formula & space group & case & measured & theory & remark & result \\
\hline
B2 iron monoaluminide(1 1 0) surface & - & 10.1 Å film & - & DFT (PBE) & - & D(E) averaged from about 0.2 eV below to about 0.2 eV above E$_F$ 0.982 states/eV per atom; spin polarization near E$_F$ -54.09 %; highest spin moment of any atom 1.903 μ_B \\
Ti$_2$Mo$_2$CN(1 0 0) surface & I$\bar{4}$m2 & 6.3 Å film & - & vdW-DF-C09 & doubtful: it includes the strain energy of another functional's geometry & surface formation energy 2.54 J m-2 \\
Nb$_3$WS$_3$Se$_4$Te & Cm & - & - & r2SCAN+rVV10 & doubtful: it includes the strain energy of another functional's geometry & mixing enthalpy with respect to Cm W$_4$S$_3$Se$_4$Te and Cm Nb$_4$S$_3$Se$_4$Te 1.316 meV/atom \\
ZrTi$_3$Si$_4$ & Pm & W-for-Zr substitution (W$_\text{Zr}$), 1 in 4 & - & DFT-LDA & - & lattice parameter along the a axis 4.996 Å; lattice parameter b 3.629 Å; unit cell dimension c 6.492 Å; average bond length at the dopant site (7 nearest neighbors) 2.612 Å; atomic volume change ΔΩ/Ω$_0$ -1.740 % \\
BiSeI (bismuth selenoiodide) & Pnma & - & - & r2SCAN meta-GGA & doubtful & orientationally averaged effective hole mass (harmonic average) 0.976 m_0 \\
TiPdSi$_2$(0 1 0) surface & Pmc2$_1$ & 14.3 Å film & - & DFT-LDA & doubtful: it includes the strain energy of another functional's geometry & surface formation energy 1.83 J m-2 \\
TaSiC2 & P63mc & neutral Si-on-Ta antisite, 32-atom cell & - & DFT (PBE) & - & D(E) averaged from about 0.4 eV below to about 0.4 eV above E$_F$ 0.325 states/eV per atom \\
Ge$_2$N$_2$O & Cmc2$_1$ & - & - & PBE+D3(BJ) & doubtful: it includes the strain energy of another functional's geometry & formation enthalpy -0.51 eV atom⁻¹ \\
In$_6$PAs$_5$ & C222 & neutral P-on-In antisite defect (P$_\text{In}$) (next to 3 As and 1 P), 24-atom cell, from the pure elements & - & SevenNet-0 (machine-learned potential) & - & defect formation enthalpy ΔH$_f$ 1.23 eV \\
K$_2$NiO$_2$ & I4/mmm & - & - & r2SCAN meta-GGA & - & calculated band gap 1.67 eV \\
PbSi$_3$O$_8$ & C2 & neutral F in an interstitial position (F$_\text{i}$), 24-atom cell & - & DFT (PBE) & - & calculated largest energy gap near the Fermi level 3.349 eV; calculated energy of the lowest unoccupied state relative to the highest occupied state 0.779 eV \\
Mo3ReS8 & Cm & nanosheet, number of layers: 1 & - & r2SCAN+rVV10 & - & D(E) averaged from about 0.2 eV below to about 0.2 eV above E$_F$ 0.259 states/eV per atom \\
Hf2Ti2NbN5 & Imm2 & - & - & r2SCAN meta-GGA & - & formation enthalpy -1.74 eV atom⁻¹ \\
As2Se3 & - & neutral Se vacancy (site 1 of 2) in a sheet, 30-atom cell, As-rich & - & PET-OMat-S (machine-learned potential) & doubtful: it relaxed to a cell whose proportions differ from the given one's by over 8% & defect formation enthalpy ΔH$_f$ 0.52 eV \\
SnSi$_2$GeO$_8$ & P1 & - & - & r2SCAN+D3(BJ) & - & electron effective mass m* 0.61 m_0 \\
ZnS & R3m & Cl substituting for S (site 1 of 3), 1 in 12 & - & MACE-MPA-0+D3(BJ) (machine-learned potential) & - & substitution energy E$_{sub}$ 0.22 eV \\
InAl$_4$Sb$_5$(1 0 0) surface & Imm2 & 8.9 Å film & - & DFT (PBE) & - & ionization energy 4.82 eV \\
TiTaSi$_4$(0 1 0) surface & Amm2 & 7.1 Å film & - & DFT-LDA & - & D(E) averaged from about 0.2 eV below to about 0.2 eV above E$_F$ 0.466 states/eV per atom \\
zinc blende aluminium phosphide(1 1 0) surface & F$\bar{4}$3m & 11.7 Å film & - & WC & - & EA 4.51 eV \\
CaMg$_2$I$_6$ & C2/m & - & - & HSE03 & - & calculated minimum direct band gap 4.281 eV \\
Ti (titanium) & - & (111)-oriented slab, about 14 Å thick & - & DFT (PBE) & - & D(E) averaged from about 0.2 eV below to about 0.2 eV above E$_F$ 1.893 states/eV per atom \\
hcp iron(11$\bar{2}$0) surface & P6$_3$/mmc & 3.6 Å film & Fe (phase not stated): mean surface energy = 2.1 J/m² (generally measured just below melting point) & EAM (force field) & - & surface formation energy 1.72 J m-2 \\
PtPdSi2 & Pmn21 & - & - & WC & - & D(E) averaged from about 0.2 eV below to about 0.2 eV above E$_F$ 0.230 states/eV per atom \\
Hf$_3$Zr$_3$C$_2$N$_2$ & P1 & Se-for-N substitution (Se$_\text{N}$) (next to 4 Hf and 2 Zr), 1 in 6 & - & DFT-LDA & - & lattice parameter along the a axis 3.288 Å; lattice parameter b 5.693 Å; unit cell dimension c 8.035 Å; average bond length at the dopant site (6 nearest neighbors) 2.493 Å; atomic volume change ΔΩ/Ω$_0$ 3.813 % \\
Ga$_3$AlN$_3$As & P3m1 & - & - & DFT (PBE) & - & D(E) averaged from about 0.4 eV below to about 0.4 eV above E$_F$ 0.136 states/eV per atom \\
4Hb-TaSe2 & P63/mmc & sheet, 1 layer & - & DFT-LDA & doubtful: it includes the strain energy of another functional's geometry & formation enthalpy -0.75 eV atom⁻¹ \\
WRu$_3$O$_8$ & R$\bar{3}$ & F-for-O substitution (F$_\text{O}$) (next to 3 Ru), 12.5% F & - & DFT (PBE) & - & D(E) averaged from about 0.4 eV below to about 0.4 eV above E$_F$ 0.560 states/eV per atom \\
SnPb$_3$O$_4$ & I4mm & two-dimensional crystal, 2 layers & - & r2SCAN+rVV10 & doubtful & EA 3.33 eV \\
ZrPtSi2 & Pmn21 & (110) surface, 10.0 Å film & - & DFT (PBE) & - & work function Φ 4.55 eV \\
ThRu$_2$B$_2$(0 0 1) surface & Fddd & 10.0 Å film & - & r2SCAN+SOC & - & work function Φ 3.19 eV \\
Al2NP & P3m1 & Se substituting for P, 1 in 9 & - & WC & - & calculated energy of the lowest unoccupied state relative to the highest occupied state 0.000 eV \\
Zr$_2$Ti$_2$CN$_3$ & R3m & neutral N vacancy defect (Vac$_\text{N}$) (site 2 of 3), 32-atom cell & - & r2SCAN meta-GGA & - & D(E) averaged from about 0.4 eV below to about 0.4 eV above E$_F$ 0.348 states/eV per atom \\